Simulation summary

When a surface Hf atom (bonded to 6 O, and to I of the adsorbate; 3.2 Å below the adsorbate-free surface's top heavy atom) beside reacted SiI4 (split into I3Si (on O) and I (on Hf)) on OH-terminated amorphous HfO₂ (6.7 OH nm⁻²) (surface coverage 0.84 nm⁻²) is calculated with r2SCAN ΔSCF on r2SCAN+rVV10 geometries (remark: its lab check passed, but had no case like this; one small patch, and a learned potential made the glass; its calibration, in a metal, may not carry over; other products may be lower; less sure for a transition metal in a compound), the Hf 4f7/2 binding energy (referenced to the vacuum level of the adsorbate-free surface, calibrated to one measured line) is 20.84 eV.
We ran r2SCAN ΔSCF on r2SCAN+rVV10 geometries on a Hf atom (bonded to H, 6 C and 2 Cl, and to 3 Ru of the surface) of intact adsorbed HfCp2Cl2 on bare Ru(0001) (coverage 0.99 per nm²) (remark: its lab check passed, but had no case like this; partly dissociated, with a bond stretched by over 18%; its calibration, in a metal, may not carry over; less sure for a transition metal in a compound) and found that its binding energy of the Hf 4f7/2 photoemission line (zero at the Fermi level, calibrated using one measured line) is 15.52 eV.